Computed values

Q: What does GW (G₀W₀@PBE) give for 4H-zinc selenide (P6_3mc)?
A: The calculated bandgap is 2.36 eV.
Experiment gives ZnSe (cubic, F-43m) a band gap of 2.6 eV.

Task: estimate the PET-MAD-S 1.6 (machine-learned potential) result for In4AsPSb2 (P222_1) (2 + 2 superlattice).
Answer: formation energy per atom -0.27 eV per atom

Q: What does r²SCAN+D3(BJ) give for a 2D sheet of Sb2SeTe2 (remark: doubtful)?
A: The ionisation energy is 5.01 eV.

Q: What does PBEsol give for Zr2PdPtSi4 (Pm) (2 + 2 superlattice)?
A: The volume is 15.4 Å3/atom.

Task: estimate the r2SCAN result for InAlAs2 (P3m1).
Answer: cell parameter a 4.151 Å, lattice constant c 6.848 Å, theoretical density 4.738 g cm⁻³, ⟨dNN⟩ 2.505 Å and average bond length from As to its 4 closest atoms 2.553 Å

Task: estimate the r²SCAN+D3(BJ) result for a 2D sheet of gallium selenide (GaSe) (two layers, parallel, Se over Se).
Answer: ionisation energy 5.83 eV

Q: What does LDA give for a 2D sheet of tin disulfide (SnS2) (two layers, turned 180°, S over a deeper S)?
A: The conduction band minimum below the vacuum level is 5.50 eV.

Task: estimate the PBE result for Al2AsSb (R3m).
Answer: calculated bandgap 0.55 eV

Task: estimate the r2SCAN result for HfTiZr2N4 (P-6m2) (1 + 1 superlattice).
Answer: average DOS within approximately ±0.4 eV of the Fermi level 0.290 states/eV per atom

Q: What does WC give for BiFeO3 (R3c) (remark: not the ground state)?
A: The magnetization M is 0.62 μ_B/atom.
Experiment gives BiFeO3 (perovskite) a saturation moment per atom of 0.01 μB (in a saturating field, 5 K, weak ferromagnetism of canted antiferromagnet, epitaxial film, SQUID magnetometry).

Task: estimate the SevenNet-0 (machine-learned potential) result for Ta3Nb3As2P4 (Pmm2) (2 + 2 superlattice).
Answer: bulk modulus K 171 GPa

Q: What does PBE+D3(BJ) give for a sheet of InTe (two layers, parallel, Te over a hollow) (remark: doubtful)?
A: The conduction band minimum below the vacuum level is 4.00 eV.

Task: estimate the AM05 result for CoNiGe4 (P4/mmm).
Answer: average DOS within approximately ±0.4 eV of the Fermi level 0.400 states/eV per atom

Task: estimate the r2SCAN result for Ni4SiGe3 (Pm).
Answer: formation energy per atom -0.31 eV per atom

Task: estimate the r2SCAN result for a 2D sheet of cobalt ditelluride (CoTe2) (two layers, parallel, Te over Te).
Answer: electron work function 5.10 eV

Q: What does PBE+D3(BJ) give for a 2D sheet of bismuth selenide (Bi2Se3) (two layers, turned 180°, Se over Bi)?
A: The cell parameter a is 4.123 Å, the ⟨dNN⟩ is 2.899 Å, the thickness between the outermost atoms is 16.68 Å and the distance between the centres of the two layers is 9.657 Å.